Compound  Space group  Case  Theory  Remark  Energy of formation [eV]
montebrasite (LiHAlPO₅)  -  neutral Al vacancy (site 1 of 2), 36-atom cell, from the pure elements  HSE06  doubtful: it includes the strain energy of another functional's geometry  14.33
hexagonal Al5 Ba3  #194  neutral Al vacancy (10-fold site), 32-atom cell, Al-rich  MS-B86bl  doubtful: it includes the strain energy of another functional's geometry  1.67
tetragonal Ga12 Ti1 Y3  #123  neutral Ti-on-Y antisite defect (site 1 of 2), 32-atom cell, from the pure elements  GGA-PBEsol  -  1.05
tetragonal Ag2 Ca1 Mg4  #136  neutral N interstitial defect, 28-atom cell, from the pure elements  SevenNet-l3i5 (machine-learned potential)  -  -0.27
Pd5Au2Ag  Pbam  neutral Pd vacancy (site 3 of 3), 32-atom cell, from the pure elements  GGA-PBEsol  -  1.29
trigonal Co2 F6 Pb1  #162  neutral O interstitial defect, 27-atom cell, from the pure elements  r²SCAN  doubtful: two programs disagree under PBEsol  0.36
rhombohedral Bi1 Br6 In1 Tl2  #146  neutral O interstitial defect, 30-atom cell, from the pure elements  GGA-PBEsol  -  -1.19
orthorhombic Ba2 Ga3 Pt4 Sb1  #21  neutral Ga-on-Ba antisite defect, 30-atom cell, from the pure elements  GGA-PBEsol  -  3.18
monoclinic Hf3 Pt1 S4 Te4  #10  neutral Te vacancy (site 2 of 2), 24-atom cell, from the pure elements  PET-OMat-S (machine-learned potential)  doubtful: it includes the strain energy of another functional's geometry  1.98
tetragonal Ba2 Mo1 O4  #139  neutral B interstitial defect, 35-atom cell, from the pure elements  TM  doubtful: it includes the strain energy of another functional's geometry  6.73
Y2ZnSb4  P-4m2  neutral Sb vacancy (site 2 of 3), 28-atom cell, from the pure elements  r²SCAN  -  0.83
rhombohedral Ca4 Ge1 N8 Sn3  #166  neutral Ca vacancy (site 1 of 2), 32-atom cell, from the pure elements  SevenNet-l3i5 (machine-learned potential)  -  3.33
tetragonal Al1 Pt2 Ti1  #123  neutral Ti vacancy, 32-atom cell, from the pure elements  MACE-MPA-0 (machine-learned potential)  -  1.90
Sr2CdO3  Imm2  neutral Sr-on-Cd antisite, 30-atom cell, from the pure elements  GGA-PBEsol  -  -3.51
Ta5GaSi2  I4/mcm  neutral Si-on-Ga antisite, 32-atom cell, from the pure elements  PET-OMat-S (machine-learned potential)  -  -0.76
orthorhombic Mo1 Nb1 P3 Ta1  #38  neutral Ta-on-Mo antisite defect, 30-atom cell, from the pure elements  HSE06  doubtful: it includes the strain energy of another functional's geometry  -0.65